Q: What does r2SCAN+D4 give for ordered CdTe0.25Se0.75 [P63mc] (remark: doubtful: it includes the strain energy of another functional's geometry)?
A: The energy of mixing ΔE_mix (reference states: CdTe and CdSe, both in space group P63mc) is 7.080 meV per atom.